| Crystal | Space group | Functional | Largest clamped film e31f [C/m²] | Largest harvesting figure [GPa] |
|---|---|---|---|---|
| Sr2(NO3)(OH)3 | P-62m, no. 189 | r²SCAN | 0.38 | 2.0 |
| (NH4)2VOF4 | Pna2_1, no. 33 | r2SCAN+U+rVV10 and HSE06 | 0.13 | 0.23 |
| TlV3O6(SeO3)2 | P63 | r²SCAN | 0.11 | 0.11 |
| NiP2Se6 | C2, no. 5 | r2SCAN+rVV10 and r2SCAN | 0.15 | 0.13 |
| BiIn3S4 | Cc, no. 9 | r2SCAN+rVV10 and r2SCAN | 0.72 | 3.0 |
| In3MoO7 | P2_1, no. 4 | r2SCAN+U and HSE06 | 1.76 | 9.2 |
| Ba5In4Te4S7 | Imm2, no. 44 | r2SCAN+rVV10 and r2SCAN | 0.30 | 0.9 |
| K6InTe4Cl | P6_3mc, no. 186 | r2SCAN+rVV10 and r2SCAN | 0.25 | 0.78 |